DFT results

| Compound | Symmetry | System | Functional | Remark | Result |
|---|---|---|---|---|---|
| β-Si3N4 | P63/m | N on Si's site, charge 0, spin 1/2, about C1 symmetry, nucleus: Si with 4 N at 1.72 to 1.79 Å, 2.76 Å from the atom with the most spin | DD-PBE0 on HSE06 geometries | the isotropic part lacks core polarization | isotropic ²⁹Si hyperfine coupling a -4.45 MHz; axial ²⁹Si hyperfine coupling b (A∥ = a + 2b) -1.51 MHz |
| amorphous InGaZnO4 of low density (4.75 g/cm³) | - | O atom (bonded to 2 In and 1 Ga; to 3 In and 1 Ga without the defect; 2.63 Å from the defect) at an O vacancy holding two H (charge 0; as two H on metals; the missing O was bonded to 2 In, 1 Ga and 1 Zn; nearest metals In at 2.0 Å, Ga at 2.3 Å, In at 2.5 Å, Zn at 2.5 Å and Zn at 3.4 Å) | HSE06 on r2SCAN geometries | such values missed their lab check; a learned potential made the glass | quadrupole coupling C_Q of ¹⁷O 5.53 MHz |
| amorphous In-Ga-Zn-O (In:Ga:Zn = 2:1:1) | - | metal with the most spin at an O vacancy (charge +1) | LAK on r2SCAN geometries | not checked against measurements; a learned potential made the glass; the isotropic part lacks core polarization; such forms are almost never the stable ones; some sites may ionize in a larger cell | isotropic ⁶⁹Ga hyperfine coupling (mean over 5 sites where that is Ga) 1703 MHz; isotropic ⁶⁹Ga hyperfine coupling (lowest of 5 sites where that is Ga) 598 MHz; isotropic ⁶⁹Ga hyperfine coupling (highest of 5 sites where that is Ga) 2303 MHz; scatter (1σ) of the isotropic ⁶⁹Ga hyperfine coupling (over 5 sites where that is Ga) 647 MHz |
| hydroxylated monoclinic HfO2(-111), with 2.3 terminal OH and 2.3 bridging OH per nm² | - | I atom (bonded to Hf of the surface; accepting an H bond from O) of reacted HfI4 (split into HfI3 (on Hf and O) and I (on Hf)), coverage 0.76 per nm² | PBEsol ΔSCF on r2SCAN+rVV10 geometries | its lab check passed, but had no case like this; other products may be lower | core-level I 3d5/2 binding energy (from the vacuum level of the adsorbate-free surface, calibrated to one measured line) 623.50 eV |
| amorphous In-Ga-Zn-O (In:Ga:Zn = 2:1:2) | - | O atom (bonded to 3 In and 1 Ga at 1.95 to 2.34 Å), undefected host, quenched structure no. 2 | r2SCAN with semicore states | such values missed their lab check; a learned potential made the glass | quadrupole coupling C_Q of ¹⁷O -1.18 MHz |
| the gas-phase protolysis SiCl(CH3)3 + HCOOH → SiCl(CH3)2(OCHO) + CH4 | - | - | CCSD(T)//ωB97X-D3(BJ) | the same calculation in ωB97M-V missed its lab check on activation energies | activation enthalpy at 298 K (from separated reactants, singlet path) 157.9 kJ/mol |
| monoclinic (P21/c) ZrO2 | - | clamped to the polar phase's (111) plane at 0% biaxial strain, in its own lowest orientation | DFT (r2SCAN) | not checked against measurements; the monoclinic phase is strongly distorted | mean static permittivity (at fixed strain) 26.8; static permittivity normal to the film (at fixed strain, with its long axis at about 55° to the film's normal, its twofold axis at about 55° to the film's normal and the normal within its acute angle) 22.9; mean optical permittivity 4.85; lowest principal static permittivity (at fixed strain) 17.2; middle principal static permittivity (at fixed strain) 25.3; highest principal static permittivity (at fixed strain) 37.9 |
| rearranged bare (010)-oriented beta-Ga2O3 surface after adsorbing 10.2 × 10¹⁴ H atoms/cm² | - | periodic surface cell, 1.37 nm² in area | r2SCAN+rVV10 | a rebuilt layer, which a real surface needn't reach | mean Bader charge (added H bonded to 1 Ga) -0.37 e; mean H-Ga bond length (added H bonded to 1 Ga) 1.543 Å |
| neutral Be atom interacting with a neutral Ni atom in vacuum | - | lowest potential curve found, separated-atom asymptote set to zero | scalar-relativistic r2SCAN | not checked against measurements | interaction energy (0.8 Å apart) 42.87 eV; interaction energy (0.9 Å apart) 24.42 eV; interaction energy (1 Å apart) 13.99 eV; interaction energy (1.1 Å apart) 7.860 eV; interaction energy (1.2 Å apart) 4.094 eV; interaction energy (1.3 Å apart) 1.716 eV |
| bare TiN(100) | - | reaction [C4H9S]* + Ru(EtCp)2 → EtCp* + [C4H9S]Ru(EtCp) (Ru(EtCp)2 = bis(ethylcyclopentadienyl)ruthenium) at a full inhibitor layer of butanethiol (bound by BuSH → C4H9S* + ½ H2; 5.6 per nm²), 1.78 nm² cell, gas at 10 Pa | transition-state theory on r2SCAN+rVV10 | not checked against measurements; from a constrained structure, not a true saddle; its electronic state is in doubt; the reference layer relaxed to a lower form; with estimated vibrations | log10 of the prefactor of the reaction from the adsorbed state in s⁻¹ (250 °C) 13.5; log10 of the rate constant of the reaction from the adsorbed state in s⁻¹ (250 °C) -59.5 |
| gaseous InCl(OH2)⁺ | - | doublet, cation of: aquachloroindium | ωB97X-D3(BJ) | - | Hirshfeld charge on the In atom 0.83 e; Hirshfeld charge on the Cl atom -0.11 e; Hirshfeld charge on the aqua ligand 0.28 e; Hirshfeld spin population on the In atom 0.73; Hirshfeld spin population on the Cl atom 0.22; Hirshfeld spin population on the aqua ligand 0.05 |
| hexagonal La2O3 | #164 | Zr replacing La (ZrLa), total spin moment of 0 μB in the +1 charge state and 1 μB in the 0 charge state, with a metastable structure in the +1 charge state | HISS | the host also self-traps holes; such values missed their lab check | vertical emission energy if radiative (hole capture at charge 0) 4.18 eV |
| gas-phase reaction MgPh2 → MgPh + Ph | - | - | ωB97M-V//PBE0-D3(BJ) | not checked against measurements | bond dissociation enthalpy at 298 K 310.5 kJ/mol; Gibbs energy of reaction at 298 K and 1 bar 260 kJ/mol; Gibbs energy of reaction at 500 K and 1 bar 223 kJ/mol; Gibbs energy of reaction at 700 K and 1 bar 187 kJ/mol |
| neutral Ca atom interacting with a neutral Xe atom in vacuum | - | lowest-energy electronic state found | scalar-relativistic r2SCAN | - | highest occupied orbital energy (1.2 Å apart) -2.86 eV; highest occupied orbital energy (1.3 Å apart) -2.79 eV; highest occupied orbital energy (1.4 Å apart) -2.85 eV; highest occupied orbital energy (1.5 Å apart) -2.79 eV; highest occupied orbital energy (1.6 Å apart) -2.96 eV; highest occupied orbital energy (1.8 Å apart) -3.00 eV |
| FSG (SiOF) with 7 at.% F (modeled as Si36F8O68) | - | one Kr atom, TS geometry at one supercell's bottleneck, ringed by 11 Si and 11 O atoms and centred 2.11 Å from the nearest atom of the empty host, with a closest Kr–O contact of 2.88 Å | r2SCAN+rVV10 | the glass is a bond-switching model | Bader charge of Kr 0.02 e; largest displacement of an atom of the glass 0.95 Å; strain energy of the glass 0.66 eV |
| Ti(NMe2)4 adsorbed on bare Cu(111) | - | adsorbed as the whole molecule, 0.67 per square nanometre | r2SCAN+rVV10 | - | deformation energy of the surface 0.37 eV; deformation energy of the adsorbate 1.09 eV; interaction energy of the deformed adsorbate and surface -3.09 eV; nonlocal dispersion term of the adsorption energy -1.11 eV |